With HSE06, we obtain for KTaF6 (Fm-3m) (on the lattice of RbTaF6) a calculated electronic band gap of 8.7 eV.
Calculations on tetragonal V8Pd (I4/mmm) with r2SCAN yield a DOS near EF (about ±0.2 eV) of 1.000 states/eV per atom.
Calculations on tetragonal Ba5Bi2OSe (P4/mmm) with PBEsol yield a θD^el of 183.5 K.
Calculations on orthorhombic Al4PAsSb2 (Pmm2) with LDA (remark: doubtful) yield an electron effective mass m* of 0.32 m_0.